DFT results

When In2GaAlSe6 in Cm is calculated with DFT-PBEsol, the hole conductivity effective mass (directional harmonic mean) is 0.573 m₀.

We ran DFT-PBEsol on orthorhombic Sn₂ZnF₆ in Immm (remark: doubtful) and found that its hole conductivity effective mass (directional harmonic mean) is 3.475 m₀.

When Sr2HfGeO6 in Fm-3m is calculated with DFT (LDA) (remark: doubtful), the hole conductivity effective mass (directional harmonic mean) is 1.143 m₀.

When WSeS in P-6m2 (+2.4% biaxial strain in the (0001) plane) is calculated with PBE+D3(BJ), the hole conductivity effective mass (directional harmonic mean) is 0.658 m₀, the energy relative to the unstrained structure is 16.98 meV atom⁻¹ and the mean in-plane stress (negative in compression) is 5.898 GPa.

We ran DFT (LDA) on La2ScAlO6 in C2/m (+3% biaxial strain in the (100) plane) and found that its hole conductivity effective mass (directional harmonic mean) is 1.584 m₀, its energy relative to the unstrained structure is 23.42 meV atom⁻¹ and its mean in-plane stress (negative in compression) is 10.50 GPa.

We ran DFT-PBEsol on RbAlO2 in Fd-3m (-1.6% biaxial strain in the (111) plane) (remark: doubtful) and found that its hole conductivity effective mass (directional harmonic mean) is 1.633 m₀.

We ran DFT-PBE on orthorhombic Al₂O₃ in Pnma and found that its hole conductivity effective mass (directional harmonic mean) is 1.239 m₀.

When beta-Li₃PO₄ ([001] axis strained uniaxially by +2.4%) is calculated with DFT-PBE, the hole conductivity effective mass (directional harmonic mean) is 3.494 m₀, the energy relative to the unstrained structure is 1.856 meV atom⁻¹ and the σ_uniaxial (tensile > 0) is 2.871 GPa.